Simulation summary

Ir(111) with 5.9 Cl per nm² on its terrace, etch step *IrCl2 + *Cl → IrCl3(g) (the Ir is an adatom, and takes Cl from the terrace), 1.02 nm² cell / r2SCAN+rVV10 (remark: the open-shell product is less sure) / ΔZPE for the step to the separated products -0.03 eV